First-principles data

rev-vdW-DF2 predicts that the band of the Si-O stretch of O bonded to Si and Ta (mixed with the Ta-O stretch of O bonded to Si and Ta; one mode per cell) at the reacting site after the step Ta-O-H* + HfCl4 → Ta-O-HfCl3* + HCl (earlier: TaCl5 binds at O-H and loses Cl as HCl, then H2O replaces the grafted group's Cl with OH, releasing HCl (four times)) on hydroxylated α-cristobalite SiO2(101) (single silanols, 4.9 OH/nm²) (lateral cell size 1.6 nm²) (remark: such values missed their lab check in r2SCAN+rVV10; the product may have lower forms) has a vibrational frequency in the harmonic approximation of 1001 cm^-1.